AlScLa2O6 [No. 12], biaxially strained by +3% in the (100) plane, cell otherwise fixed / HSE / calculated lowest direct bandgap 5.316 eV
BeCo3O4 [I-42m] / PET-OMat-S (machine-learned potential) (remark: not the ground state) / elastic constant C44 83.02 GPa / Voigt-Reuss-Hill Poisson ratio ν_VRH 0.318 / longitudinal wave velocity of the polycrystalline aggregate 6.599 km/s / shear sound speed (polycrystalline) 3.409 km/s / Debye temperature ΘD from the average sound velocity 515.6 K
AlMnGd2O6 [No. 148], under an applied pressure of 8 GPa / GGA-PBE / unit-cell edge length a 5.388 Å / c 12.76 Å / mass per unit volume 7.649 g/cm^3 / average nearest-neighbor distance ⟨dNN⟩ 1.971 Å / distance from aluminum to the closest atom in its first coordination shell 1.885 Å / longest Al–X distance (X = first-shell neighbor) 1.885 Å
Ag2NbBaSb4 [No. 99] / GGA-PBEsol / calculated Eg 0.0 eV
GeSiO4 [No. 5] / DFT-LDA / electron effective mass 0.62 mₑ
PtHfSi [No. 216], -1% (110) biaxial strain / GW (G0W0@PBE) / calculated lowest direct bandgap 2.514 eV
MoWSSe3 [No. 156], +1.5% (0001) biaxial strain / vdW-DF-C09 / electron effective mass 0.71 mₑ
HgCdTe2 [No. 156], under an applied pressure of 1 GPa / GGA-PBE (remark: without LO-TO splitting) / top zone-centre optical mode 148 cm^-1